When the (110) Co$_{2}$VMg surface in #123 (8.1 Å slab) is calculated with r2SCAN+rVV10 (remark: doubtful), the calculated band gap is 0.00 eV.
When CrGaSe3 in Cmc21 is calculated with vdW-DF2, the calculated band gap is 0.56 eV.
We ran HSE06+D3 on B$_{7}$N$_{4}$P$_{3}$ in #8 (remark: doubtful: the k-points may have missed a band edge, or a crossing of bands) and found that its calculated band gap is 1.40 eV.
When Al$_{4}$GaAs$_{2}$Sb$_{3}$ in #8 is calculated with HSE06, the calculated band gap is 1.36 eV.